Simulation summary

compound	symmetry	theory	volume [A^3/atom]
Cd4S3O	#221	MACE-MPA-0 (machine-learned potential)	19.0
HfSnSiGeO8	#44	DFT (PBEsol)	10.4